{"formula": "low-density non-crystalline InGaZnO4 (mass density 5.24 g/cm³)", "case": "O atom (bonded to 1 In and 2 Ga; 3.18 Å from the defect) at an O vacancy (charge 0; the missing O was bonded to 2 Ga and 1 Zn; nearest metals Zn at 1.4 Å, Ga at 1.7 Å, Ga at 2.8 Å, Ga at 3.6 Å and In at 3.7 Å)", "xc": "LAK on r²SCAN geometries", "remark": "such values missed their lab check; a learned potential made the glass", "quadrupole coupling C_Q of ¹⁷O [MHz]": 4.35}